When Mg on Al's site next to Zn on Al's site in alpha-Al2O3 (R-3c) (charge +1, spin 3/2, about C1 symmetry, nucleus: Al with 6 O at 1.83 to 1.99 Å, 6.6 Å from the atom with the most spin) is calculated with DFT-HSE06 (remark: the isotropic part lacks core polarization), the isotropic ²⁷Al hyperfine coupling a is -8.08 MHz and the axial ²⁷Al hyperfine coupling b (A∥ = a + 2b) is 0.38 MHz.

We ran DFT-HSE06 on a Fe atom occupying an Al lattice site (Fe(Al)) in aluminium nitride (charge +1, spin 2, about C3v symmetry, nucleus: Al with 4 N at 1.89 Å, 5.01 Å from the atom with the most spin) (remark: the isotropic part lacks core polarization) and found that its isotropic ²⁷Al hyperfine coupling a is -0.87 MHz and its axial ²⁷Al hyperfine coupling b (A∥ = a + 2b) is 0.11 MHz.